compound	system	functional	remark	result
ScCl2 adsorbed on Al/Sc-terminated Al3Sc(111)	-	rev-vdW-DF2	this method missed its lab check	energy of formation from Sc(s), HCl(g) and H₂(g) -4.90 eV
Mo(OH) adsorbed on the Si-terminated Mo₅Si₃(110) surface	-	RPBE//rev-vdW-DF2	the same calculation in rev-vdW-DF2 missed its lab check	energy of formation from Mo(s), H₂O(g) and H₂(g) -0.02 eV
cyclo[C(C(C)(CH₃))CCC(CH)CHCH](ads) on Ru(0001)	-	rev-vdW-DF2	this method missed its lab check	formation energy referenced to gas-phase CH₄ and H₂ 9.90 eV
Mo(CH2CHCH2)Cp(CO) adsorbed on Mo(111)	-	optB88-vdW//rev-vdW-DF2	the same calculation in rev-vdW-DF2 missed its lab check	formation energy taking Mo(s), CH₄(g), H₂O(g) and H₂(g) as the reference states 6.49 eV
IrO(CH₂CHCH₂)(ads) on Ir(211)	-	RPBE//rev-vdW-DF2	the same calculation in rev-vdW-DF2 missed its lab check	formation energy taking Ir(s), CH₄(g), H₂O(g) and H₂(g) as the reference states 3.43 eV
Rh(cod)Cp adsorbed on Rh(111) precovered with 3.8 NH per nm²	1.57 nm² cell, cod: 1,5-cyclooctadiene	rev-vdW-DF2	this method missed its lab check on clean surfaces	formation energy (against Rh(cod)Cp(g)) -1.00 eV
near-interfacial V_O in an amorphous Al₂O₃/InGa₃Zn₂O₈ bilayer, both layers amorphous	3.9 Å into the amorphous InGa3Zn2O8 from interface 2, at a site bonded to 2 Ga + 1 Zn, Fermi level at the VBM of amorphous InGa3Zn2O8, against O2 molecules	DFT-r2SCAN	one site in one model; a lower structure may be missing; not checked against measurements	formation energy for a defect charge of +2 0.66 eV
F interstitial in amorphous InGaZnO₄	at a site where it rests at charge -1 as a fluoride ion, with F bonded to Zn at 2.11 Å, In at 2.25 Å, In at 2.26 Å, Fermi level at the conduction band minimum, against ½F2	HISS	a learned potential made the glass; not checked against measurements; one site in one model	energy of formation for charge state -1 -3.49 eV
H_i near the amorphous SiO₂/amorphous InGaZnO₄ interface, model 2	0.4 Å into the amorphous SiO2 from interface 2, bonded to 1 O at charge +1, bonded to 1 Zn at charge -1, Fermi level at the VBM of amorphous InGaZnO4, against H2 molecules	DFT-r2SCAN	one site in one model; its depth differs with its charge; not checked against measurements	formation energy for a defect charge of +1 -2.39 eV; formation energy for a defect charge of -1 2.45 eV
MoO₂(NH)Cl₂ on Mo/N-terminated β-Mo₂N(001)	-	rev-vdW-DF2	this method missed its lab check	ΔE_form, energy zero set by solid Mo and HCl, NH₃, H₂O and H₂ gases -5.32 eV
O adsorbed on the Ni/Si-terminated NiSi(111) surface with 13.0 preadsorbed Si atoms per nm²	1.16 nm² cell	rev-vdW-DF2	this method missed its lab check on clean surfaces	formation energy referenced to gas-phase H₂O and H₂ -1.37 eV; E_ads − E_ads(clean surface), positive if weaker -0.09 eV
oxygen interstitial (O_i) in amorphous Ga-Zn oxide with Ga:Zn = 5:1	at a site where it rests at charge 0 as a peroxide ion, with O bonded to Ga at 1.90 Å, Ga at 2.23 Å, Zn at 2.36 Å, and O bonded to Ga at 1.96 Å, Ga at 2.08 Å, Fermi level at the conduction band minimum, against ½O2	HSE06 (relaxed in HSE06)	a learned potential made the glass; not checked against measurements, and a related check on crystals missed; one site in one model	energy of formation for charge state 0 1.23 eV; energy of formation for charge state -1 -0.24 eV; energy of formation for charge state -2 -2.43 eV